DFT results

r²SCAN predicts that α-Tb2S3 has a square root of the per-axis mean-square displacement (MSD) of Tb at 298 K of 0.079 Å and a square root of the per-axis mean-square displacement (MSD) of S at 298 K of 0.082 Å.

r²SCAN gives layered LiRhO2 a NN Rh–O separation of 2.06 Å and a NN Li–O separation of 2.16 Å.

r²SCAN+rVV10 gives BaIn(BF4)F2 in P1 a formation energy relative to the convex hull of 63 meV atom⁻¹, an energy of cohesion of 5.08 eV/atom and a ρ_calc of 4.52 g/cc.

r²SCAN gives KNd(SO4)2 in P-1 (300 K) an ω at 50% κph accumulation of 45 cm^-1 and an ω at 90% κph accumulation of 193 cm^-1.